Simulation summary

HCHO(ads) → HCO(ads) + H(ads) on acetylacetonate-covered Mo(110) (2.3 ligands/nm²), 1.75 nm² cell, acac: acetylacetonate by harmonic transition-state theory on optB88-vdW//rev-vdW-DF2 (remark: the same calculation in rev-vdW-DF2 missed its lab check on clean surfaces' barriers; the layer rearranges into a higher form than its reference, and a lower one may exist; the layer has a lower arrangement that the search missed) → log10 of the backward rate constant in s⁻¹ (300 °C, per site at unit coverages) 7.0
BHOC(CH3)(CHC(CH3)(O))(a) → BOC(CH3)(CHC(CH3)(O))(a) + H(a) on rhodium(100) by harmonic transition-state theory on optB88-vdW//rev-vdW-DF2 (remark: the same calculation in rev-vdW-DF2 missed its lab check on barriers) → log10 of the backward rate constant in s⁻¹ (300 °C, per site at unit coverages) 5.0
reaction O2* → 2 O* on Ir(111) precovered with 2.5 Me-amd per nm², 1.61 nm² cell, Me-amd: N,N'-dimethylacetamidinate by harmonic transition-state theory on optB88-vdW//rev-vdW-DF2 (remark: the same calculation in rev-vdW-DF2 missed its lab check on clean surfaces' barriers) → log10 of the backward rate constant in s⁻¹ (300 °C, per site at unit coverages) -5.3